First-principles data

a-SiO2 with an OH site density of 4.1 sites/nm², reaction [C6H4N3]* + RuO4 → [C6H4N3]O2RuO2* at a full inhibitor layer of benzotriazole (bound by benzotriazole + OH* → C6H4N3* + H2O; 2.1 per nm²), lateral cell area: 1.45 nm²
functional: rev-vdW-DF2//r²SCAN+rVV10
remark: not checked against measurements; one patch of a glass that a learned potential made; the slab has a lower form
TS energy relative to separated reactants: 0.12 eV
ΔE‡ (from the adsorbed state): 0.63 eV
reaction energy to the adsorbed products, relative to the separated reactants: -0.70 eV